1. tetragonal CsSnClI2 (space group P4/mmm, tetragonal), at 1 GPa: PW91 computed minimum direct band gap 0.261 eV
2. hexagonal Ru2C3 (space group P6_3/mmc, hexagonal): LAK electronic DOS in a window of about ±0.2 eV centered on the Fermi energy 0.554 states/eV per atom